MS2 gives Ta2Ir3Co3 (space group Pm) (remark: doubtful: it includes the strain energy of another functional's geometry) a formation energy per atom of -0.46 eV/atom.